DFT results

compound, symmetry, case, theory, remark, result, measured
TaW3Se8, Pmm2, -, GFN1-xTB (tight binding), -, density of states within about 0.4 eV of the Fermi level 0.436 states/eV per atom, -
NaCuNiSe2, Cm, -, PBEsol, -, density of states within about 0.4 eV of the Fermi level 0.753 states/eV per atom, -
GeC, P-4m2, -, r²SCAN, -, density of states within about 0.2 eV of the Fermi level 0.221 states/eV per atom, -
ordered Cs0.5Rb0.5HCl2, I422, at 0.5 GPa, r²SCAN, -, electron effective mass 0.44 electron masses, -
CsMnOSe, P4/nmm, on the lattice of TlMnOSe, PBEsol, -, magnetic moment 0.93 μB per atom, -
RhTeCl, C2/m, -, r2SCAN+rVV10, -, volume 23.3 Å³ per atom, -
Mo4AgGeC2, P-6m2, -, HSE12s, -, calculated band gap 0.00 eV, -
TaIr3, I4/mmm, -, vdW-DF-cx, -, density of states within about 0.2 eV of the Fermi level 0.548 states/eV per atom, -
N-Nb2O5, C2/m, +3% biaxial strain in the (100) plane, HSE06, -, electron effective mass 0.67 electron masses, unstrained Nb2O5 (phase not stated): electron mass = 3 m_e (density-of-states)
NaLiBeGeSe4, I-4, -1% uniaxial strain along [001], revTPSS, -, calculated smallest direct gap 2.473 eV, -
WAu3, Pmmn, "+1.5% uniaxial strain along [010], other dimensions held", BLYP, -, "density of states within about 0.2 eV of the Fermi level 1.254 states/eV per atom; energy relative to the unstrained cell 2.675 meV/atom; uniaxial stress, positive in tension 2.956 GPa", -
ZrHf2S, Cmcm, -, r2SCAN+SOC, -, volume 19.0 Å³ per atom, -
Mg2PbZnTe4, Pm, -, HSE06, -, calculated band gap 1.29 eV, -
bismuthinite (bismuth sulfide), Pnma, -3% uniaxial strain along [001], CHGNet 0.3.0+D3(BJ) (machine-learned potential), -, "energy relative to the unstrained cell 1.364 meV/atom; uniaxial stress, positive in tension -0.603 GPa", -
Ag3Cu2NiIn2, R3m, -, PBEsol, -, formation energy 0.02 eV per atom, -
KNbO3, P4mm, +1.8% shear strain between [110] and [001], LDA, -, calculated smallest direct gap 2.351 eV, -
TiNb11, Cmmm, -3% uniaxial strain along [100], r²SCAN, "doubtful: the k-mesh, or the interpolation on it, may be too coarse", "energy relative to the unstrained cell 3.578 meV/atom; uniaxial stress, positive in tension -1.087 GPa", -
WMo8, I4/mmm, -, PET-OMat-S (machine-learned potential), without LO-TO splitting, highest zone-center phonon 255 cm⁻¹, -
selenium dioxide (SeO2), Pmc21, -1.5% biaxial strain in the (100) plane, PBE0, -, onset of strong absorption (10 per μm) 6.413 eV; reflectance at 589 nm 10.74 %; refractive index at 589 nm 1.975; extinction coefficient at 589 nm 0.000; refractive index at 193 nm 3.024; extinction coefficient at 193 nm 0.150, unstrained SeO2 (P42/mbc): refractive index = 1.76 (at 589 nm)
La4Au3Zn, Pmm2, -, vdW-DF2, -, calculated band gap 0.00 eV, -
La2Pt8P, Amm2, -, rMS-RPBEl, -, density of states within about 0.4 eV of the Fermi level 0.448 states/eV per atom, -
ScSbSe3, P21/m, "+1.6% biaxial strain in the (001) plane, other dimensions held", rVV10, -, "hole mass (harmonic mean over directions) 0.573 m_e; energy relative to the unstrained cell 4.344 meV/atom; mean in-plane stress, positive in tension 1.544 GPa", -
Ru3RhNiAl5, P4mm, -, r²SCAN, doubtful, density of states within about 0.2 eV of the Fermi level 0.460 states/eV per atom, -
CdPbTe2, P4/mmm, -, SG4, -, density of states within about 0.2 eV of the Fermi level 0.247 states/eV per atom; mean Fermi velocity 5.159 10⁵ m/s; shear modulus (Hill average) 22.57 GPa; Young's modulus (Hill average) 58.83 GPa; elastic constant C11 80.95 GPa; elastic constant C12 52.84 GPa, -
Sc4N, Cmce, -, PBEsol, -, density of states within about 0.2 eV of the Fermi level 1.809 states/eV per atom, -
tellurium dioxide (TeO2), C2/c, +3% shear strain between [100] and [010], rev-vdW-DF2, -, electron effective mass 0.45 electron masses, -
CaCuSb2, P4/nmm, -, PBEsol, -, volume 22.9 Å³ per atom, -
ordered SnSe0.5Te0.5, Cm, +0.5% uniaxial strain along [100], B3LYP, -, calculated band gap 1.17 eV, -
ordered In0.875Al0.125N, Amm2, -, r²SCAN, -, formation energy -0.25 eV per atom, -
moganite (silica), -, +1.5% shear strain between [010] and [001], r²SCAN, -, electron effective mass 0.50 electron masses, "SiO2 (amorphous): electron mass = 0.5 m_e (film, tunnelling effective mass, thermally grown thin oxide, Fowler-Nordheim tunnelling)"
In4NPSb2, R3m, +1.5% biaxial strain in the (0001) plane, MACE-MPA-0 (machine-learned potential), -, volume 28.6 Å³ per atom, -
FeCo4Pt, P6/mmm, -, PBEsol, -, magnetic moment 1.62 μB per atom, -